NiCuSb2 [P-3m1], (10-10) surface, 10.5 Å film by LDA → density of states within about 0.2 eV of the Fermi energy 0.462 states/eV per atom
trigonal CoFeAs [P31m, trigonal] by GGA-PBEsol → density of states within about 0.4 eV of the Fermi energy 0.818 states/eV per atom, spin polarization near E_F -59.81 %, maximum local spin moment 1.985 Bohr magnetons
Ba2ZnAsBi [P21/m] by r²SCAN → harmonic average of the effective mass of holes over crystal directions 0.138 m_e
monoclinic Sn3CdPbTe5 [Cm, monoclinic] by PET-OMat-S (machine-learned potential) (remark: doubtful: the cell and its end members may not have kept one structure) → energy relative to the composition-weighted average of PbSn4Te5 and PbCd4Te5 in their I4/m forms -1.391 meV per atom
BaIrAs2 [Cmcm], (001) surface, 9.0 Å film by r²SCAN → average nearest-neighbor distance 2.672 Å, extent of the slab's atomic coordinates along the surface normal 7.248 Å, min. internuclear distance 2.392 Å
(110)-oriented cubic NiPdSb surface [F-43m, cubic], t_film = 8.3 Å by MACE-MPA-0 (machine-learned potential) → E_surf 0.92 J/m2
NiAs-type scandium monotelluride, Mo_Sc, 1/24 substitution by GGA-PBEsol → density of states within about 0.4 eV of the Fermi energy 0.791 states/eV per atom
cubic Ga4InCuO8 [F-43m, cubic], V_Ga⁰, 28-site supercell by r2SCAN+rVV10 → density of states within about 0.4 eV of the Fermi energy 0.164 states/eV per atom, spin polarization near E_F -85.76 %, total spin moment per cell 3 Bohr magnetons, maximum local spin moment 0.794 Bohr magnetons
monoclinic Hg2MgTe3 [Cc, monoclinic], Sb_Te (site 1 of 3), 1/18 substitution by PET-OMat-S (machine-learned potential) → substitution energy 1.01 eV
orthorhombic Ga4InP3As2 [Imm2, orthorhombic] by PET-MAD-S 1.6 (machine-learned potential) → formation enthalpy -0.45 eV/atom
rhombohedral AlVSc2O6 [R3, rhombohedral], N_O (site 2 of 2), doped with 16.7% nitrogen by r2SCAN+D3(BJ)-ATM (remark: doubtful) → calculated width of the largest electronic gap close to E_F 1.857 eV
orthorhombic CuBaK2N6O12 [Fmmm, orthorhombic], V_N⁰ (site 2 of 3), 44-atom supercell, referenced to the pure elements by GGA-PBEsol → ΔE_f 1.30 eV
orthorhombic Al8TaTi3 [Amm2, orthorhombic], Nb_Ti (site 1 of 3), 1/9 substitution by r²SCAN → substitution energy 0.21 eV
trigonal B6N3P2As [P3m1, trigonal], V_N⁰ (site 3 of 3), 48-site supercell by r²SCAN (remark: doubtful: the cell, or its vacuum, may be too small for this result) → largest host-atom relaxation distance 0.651 Å
rhombohedral CuSr2Si [R3m, rhombohedral], K_Sr (site 2 of 2), 1/26 substitution by HISS → density of states within about 0.4 eV of the Fermi energy 0.491 states/eV per atom
Co2Rh3PtNi2 [Cm] by PET-OMat-S (machine-learned potential) → isotropic shear modulus μ (Hill approximation) 99.00 GPa, Young's modulus E in the Hill approximation 241.7 GPa, highest zone-center phonon frequency of the computed cell 260.0 cm^-1, energy relative to the composition-weighted average of Co5PtNi2 and Rh5PtNi2 in their Cm forms 12.28 meV per atom, Hill-averaged Poisson ratio 0.221, longitudinal acoustic velocity (polycrystalline average) 4.795 km s⁻¹